DFT results

When Sn-119 Moessbauer spectrometry of tetragonal ScRu4Sn6 (I-42m) is calculated with r2SCAN, the average Mössbauer isomer shift (IS) referenced to CaSnO3 or SnO2 is 1.88 mm/s.
We ran r2SCAN on Sn-119 Moessbauer spectrometry of tetragonal Sr2Mg4InSn3 (P-4m2) and found that its average Mössbauer isomer shift (IS) referenced to CaSnO3 or SnO2 is 1.90 mm/s.